compound  case  theory  remark  length of the shortest adsorbate-to-surface Cl-Ta bond [Å]
HCl adsorbed on bare θ-TaN(0001), ending in Ta  coverage 1.12 per nm², intact  RPBE  the surface is metastable, as it has a lower form; at best metastable, as a reacted form is lower in r2SCAN+rVV10  2.87